Calculated properties

Q: What does GGA-PBEsol give for FeNZr₂ [P6₃/mmc]?
A: The density is 7.33 g/cm³, the energy above competing phases is 298 meV/atom and the states at Fermi level is 0.43 per eV per atom.

Q: What does r²SCAN give for La₄O₅ [P3̄m1]?
A: The volume is 20 Å³ per atom.

Task: estimate the r²SCAN result for CrMn₂S₃ [Ibam].
Answer: largest atomic moment 4.07 μB, magnetisation 0.00 T and lead of parallel spins over the best other order -183 meV per magnetic atom

Task: estimate the GGA-PBEsol result for CrNd₃SbTb₃Te [P6̄].
Answer: density 8.06 g/cm³, energy above competing phases 118 meV/atom and states at Fermi level 0.99 per eV per atom

Task: estimate the r²SCAN result for RuNb2O5 [P-1].
Answer: volume 12 Å³ per atom

Task: estimate the r²SCAN result for O₆Tc₂Th [Pnma].
Answer: magnetic moment 0.0 μB per atom

Q: What does r²SCAN give for Al₂MgO₆Ti [R3̄]?
A: The volume is 9 Å³ per atom.

Task: estimate the HSE result for K₃Ni₂O₆Sb [C2/m].
Answer: calculated least direct gap 4.31 eV

Task: estimate the r2SCAN+DMFT at 600 K with a fixed double counting result for ZrNbMn4 [R3m] (double counting: fixed, bands: r2scan, kelvin: 600).
Answer: magnetic ions' share of the states at the poorer edge of the gap by DMFT, taken as 0 if there is no gap or a wide band sets it 0.00 %

Task: estimate the r²SCAN result for the (11̄0) surface of AgF₁₀H₂Na₃O₂Sn₂ [P1].
Answer: surface energy 0.3 J/m²

Task: estimate the r²SCAN result for As₄Mo₅ [I4/m].
Answer: density 8.49 g/cm³, cohesive energy 4.72 eV/atom and states at Fermi level 0.408 per eV per atom

Task: estimate the r²SCAN result for HfNbS [P4/nmm].
Answer: shear modulus 57 GPa and Young's modulus 142 GPa

Q: What does r²SCAN give for the (111) surface of Pd₄Sb₄TiY₃ [P4̄3m]?
A: The surface energy is 1.3 J/m².

Q: What does derived from diffusion Monte Carlo on cohesion (with LDA's fixed nodes) and from the RPA on formation and cohesion (on r2SCAN's orbitals) give for OSSi [I2₁2₁2₁]?
A: The shortfall of the RPA's cohesive energy is 0.24 eV per atom.

Task: estimate the r²SCAN result for AlBa₂N₃Sr [P2₁/m] (spin-unpolarized).
Answer: volume 22 Å³ per atom

Q: What does r²SCAN give for Mg₃Mo [Cmcm]?
A: The formation energy is 0.3 eV per atom.